Computed values

- zinc-blende indium phosphide (space group F-43m), Si_{In}-V_{P}, global-minimum configuration found for each charge state: HSE06 hybrid DFT (remark: it may have changed its form) change in defect formation energy at -2% biaxial strain in the (001) plane, most favorable orientation, charge state 0 -435 meV